Simulation summary

Crystal	Space group	System	Functional	Remark	Result
beta-Ga₂O₃	C2/m, No. 12	Cl–Li defect pair (ClO–LiGa), charge -1, on the Ga site with 4 O at 1.84 to 1.87 Å and the O site with 3 Ga at 1.84 to 1.94 Å, atom: O with 2 Ga at 1.78 to 1.83 Å and 1 Li at 1.81 Å, 1.8 Å from the defect	HSE06 ΔSCF on r2SCAN geometries	such values missed their lab check	core-level O 1s binding-energy shift (relative to the same site in the perfect crystal) -1.72 eV; core-level O 1s binding-energy shift (relative to the mean over O's sites in the perfect crystal) -1.59 eV
amorphous In-Zn-O with In:Zn = 1:5	-	Zn atom (bonded to 4 O at 1.94 to 2.04 Å) (the lower in coupling of 2 such), defect-free, quenched sample 3	r2SCAN with semicore states	such values missed their lab check; a learned potential made the glass	quadrupole coupling C_Q of ⁶⁷Zn 10.4 MHz
amorphous In-Ga-O with In:Ga = 3:1	-	In atom (neighbours O at 2.15, 2.18, 2.20, 2.21, 2.38 and 2.40 Å; nearest metal Ga at 3.11 Å; 4.97 Å from the defect) at an O vacancy with one H 2.6 Å away (charge 0; as H on metal; the missing O was bonded to 2 In and 1 Ga; the metals nearest to the vacant site are Ga at 1.9 Å, In at 2.3 Å, In at 2.3 Å, Ga at 3.0 Å and In at 3.4 Å)	LAK on r2SCAN geometries	not checked against measurements; a learned potential made the glass; the isotropic part lacks core polarization; this form is never the stable one in HSE06	isotropic ¹¹⁵In hyperfine coupling 33.1 MHz; principal ¹¹⁵In hyperfine value (smallest in size) 31.9 MHz; principal ¹¹⁵In hyperfine value (middle in size) 32.5 MHz; principal ¹¹⁵In hyperfine value (largest in size) 34.9 MHz
α-Al₂O₃	-	Y–Zn defect pair (YAl–ZnAl), charge 0, spin 1/2, about C1 symmetry, nucleus: Al with 6 O at 1.84 to 1.98 Å, 1.87 Å from the atom with the most spin	r2SCAN on HSE06 geometries	-	quadrupole coupling eQVzz/h of ²⁷Al -2.22 MHz; net spin on the atom (in its Voronoi cell) -0.006 electrons
an extra N atom in amorphous Ta50C25N25	-	mean over cells	r2SCAN on a learned potential's geometries	a learned potential made the glass; too high, as those sites weren't relaxed in DFT	median energy of its other sites above the most stable 3.36 eV
inward transport of fluorine atoms at the (111)-oriented molybdenum surface	-	the most weakly bound atom of an adsorbed layer of 5.8 F atoms/nm² (3 per cell), with the others left on the surface, from its most stable site up to 2.15 Å deep to that 2.15 to 4.3 Å deep	r2SCAN+rVV10 on rescaled rev-vdW-DF2 geometries	not checked against measurements	overall barrier (without zero-point energy) 0.29 eV
rupture of the Hf–O linkage of HfF₃–OSi(OH)₃ (a molecular model of hafnium silicate) on reaction with H₃PO₄ in water	-	3 further explicit waters, etchant at 1 mol/L, a path on which the metal first binds the new group	ωB97M-V/C-PCM//B3LYP-D4	this method missed its lab check; the metal has fewer neighbors than in many solids, so may react far more easily than its film; the metal may hold too few waters; ωB97M-V's barriers on metals are below measured ones; forms with a further bridge, which can be much lower, were left out	Gibbs energy barrier at 25 °C (largest rise from the reactants or any minimum reached first) 48.1 kJ/mol; log10 of the Eyring rate per bond in s⁻¹ (25 °C, 1 mol/L of etchant) 4.4
Ga-on-Hf substitutional defect near the amorphous HfO₂/amorphous InGa₃Zn₂O₈ heterointerface	-	1.9 Å into the amorphous HfO2 from interface 1, at a site bonded to 6 O	HSE06 hybrid DFT	one site in one model; a metastable level; this method missed its lab check	transition level above valence band of amorphous InGa3Zn2O8 (0/-1) 1.53 eV; transition level below conduction band of amorphous InGa3Zn2O8 (0/-1) 1.33 eV; transition level above valence band of amorphous HfO2 (0/-1) 0.98 eV; transition level below conduction band of amorphous HfO2 (0/-1) 4.57 eV